Calculations on orthorhombic perovskite yttrium scandate with r²SCAN+U+rVV10 yield a D$_{calc}$ of 4.97 g/cc. Experiment gives it a density of 4.931 g/cm³ (perovskite, from unit-cell volume).
Calculations on TiMoC$_2$ (P6$_3$/mmc) with r2SCAN yield a D$_{calc}$ of 6.91 g/cc, a cohesive energy of 7.01 eV/atom and a DOS at E$_F$ of 0.081 per eV per atom.
With r2SCAN, we obtain for L10 PtZn a D$_{calc}$ of 15.29 g/cc, an energy above the convex hull of competing phases of -79 meV atom⁻¹, a cohesive energy of 4.21 eV/atom and a DOS at E$_F$ of 0.21 per eV per atom.
Calculations on matlockite-type lead fluorobromide with r²SCAN+rVV10 yield a D$_{calc}$ of 7.74 g/cc, an energy above the convex hull of competing phases of -44 meV atom⁻¹ and a cohesive energy of 3.71 eV/atom.
Calculations on Ba$_3$Ta$_2$O$_7$ (I4/mmm) with r2SCAN yield a D$_{calc}$ of 8.15 g/cc, an energy above the convex hull of competing phases of 43 meV atom⁻¹, a cohesive energy of 6.56 eV/atom and a DOS at E$_F$ of 0.23 per eV per atom.
Calculations on BaY$_4$Si$_5$O$_{17}$ (P2$_1$/m) with r2SCAN yield a D$_{calc}$ of 4.16 g/cc, an energy above the convex hull of competing phases of 0 meV atom⁻¹ and a cohesive energy of 6.81 eV/atom.
Calculations on NaInSi2O6 (C2/c) with r2SCAN yield a D$_{calc}$ of 4.13 g/cc, an energy above the convex hull of competing phases of -23 meV atom⁻¹ and a cohesive energy of 5.62 eV/atom. Measurements on NaInSi2O6 (C2/c) find a density of 4.13 g/cm³ (pyroxene, calculated from X-ray cell).
With r²SCAN+U, we obtain for Ca$_8$Mo$_{15}$O$_{28}$(AsO$_4$) (C2) a D$_{calc}$ of 5.09 g/cc and an energy above the convex hull of competing phases of 73 meV atom⁻¹.
Calculations on Rb$_3$AsS$_4$ (rubidium tetrathioarsenate) (Pnma) with r2SCAN yield a D$_{calc}$ of 3.04 g/cc, an energy above the convex hull of competing phases of -68 meV atom⁻¹ and a cohesive energy of 3.16 eV/atom.
With r2SCAN, we obtain for Cu$_2$Ga$_2$Te$_3$S (C2) a D$_{calc}$ of 5.68 g/cc, an energy above the convex hull of competing phases of 30 meV atom⁻¹ and a cohesive energy of 3.31 eV/atom.
With r2SCAN, we obtain for Pr$_3$Th$_5$As$_8$ (R$\bar{3}$m) a D$_{calc}$ of 8.23 g/cc, an energy above the convex hull of competing phases of 2 meV atom⁻¹ and a DOS at E$_F$ of 0.39 per eV per atom.
Calculations on CaWO4 (I41/a) with r2SCAN yield a D$_{calc}$ of 6.14 g/cc, an energy above the convex hull of competing phases of -130 meV atom⁻¹ and a cohesive energy of 6.43 eV/atom. Experimentally, CaWO4 (I41/a) has a density of 6.1 g/cm³ (scheelite, single crystal).